ThO(TeO3) in P21/c / r2SCAN+D4 / energy of exfoliation 29.9 meV/Å^2
LaFeH7 in R3m / DFT (r2SCAN) / ΔHf -0.33 eV atom⁻¹
tetragonal Ba1 O5 Ra2 Ti1 in P4mm, (110)-oriented surface / DFT (r2SCAN) / ionization energy 4.23 eV
NiZrS2 in P2/m / DFT (r2SCAN) / ΔHf -1.35 eV atom⁻¹
orthorhombic Co1 Ge2 Sm1 in Cmcm / DFT (r2SCAN) (remark: 4f moments left out) / magnetic moment per atom 0.00 μB per atom
NC–Si(NH)–NH–Si–Br dimers at +1% strain / DFT-PBE / strain and steric energy 1.15 eV per dimer / E_ion 6.30 eV
monoclinic Be1 H2 O2 in C2 / hybrid DFT (HSE06) / calculated Eg (direct) 7.15 eV
cubic Ir1 P1 S1 in P213 / DFT (r2SCAN) / density 9.31 g/cm³ / signed distance to the hull of all other phases (positive above) 14 meV/atom / cohesion energy 5.36 eV atom⁻¹ [experiment: Ir1 P1 S1 (pyrite type): density = 9.4 g/cm³ (298 K, X-ray density)]
SiC: 4H-SiC with 2 N and 1 O added, and 1 C and 1 Si removed, in charge state −1, structure 1890c1 / our DFT code (PBEsol) / energy relative to the starting structure 0.42 eV
monoclinic Ge2 O5 Si1 Tl2 in C2 / hybrid DFT (HSE06) / mean atomic volume 19.6 Å3/atom
hexagonal K1 Si6 Th2 in P6/mmm / DFT-PBE / density 5.56 g/cm³ / signed distance to the hull of all other phases (positive above) 95 meV/atom / cohesion energy 4.87 eV atom⁻¹ / DOS(EF) 0.72 per eV per atom
orthorhombic Cu1 Te2 Zn1 in Pmc21 / DFT-PBE / ΔHf -0.21 eV atom⁻¹
Si: the Si(001) surface with 3 Ge and 1 Si added, structure c993c0 / our DFT code (PBEsol) / energy relative to the starting structure -1.51 eV
Si(O)–O–Si dimer capped with H (left) and CN (right) at a strain of +0.5% / VASP (PBE, initial state) / nitrogen 1s binding-energy shift ΔEB -0.55 eV / left-atom Si 2p core level shift 0.29 eV
orthorhombic Ge1 O2 in Pnma / DFT (r2SCAN) / ΔHf -1.75 eV atom⁻¹ [experiment: Ge1 O2 (amorphous): formation enthalpy = -128.4 kcal/mol, or -1.856 eV/atom (298 K)]
SnS grown in a hydrogen ambient (10^−2.5 bar, 700 °C, anion share 1) with Na at a doping level of 10^18 cm⁻³ and given a post-growth anneal at 275 °C / our DFT code (r2SCAN) (remark: hydrogen from H2 or its compound with the anion, whichever gives it the lower chemical potential) / log10 of the hole concentration in cm⁻³ 20.41 / acceptor ionization energy 0.00141 eV / log10 of the compensating charge concentration in cm⁻³ 15.05 / dopant supersaturation -0.663 eV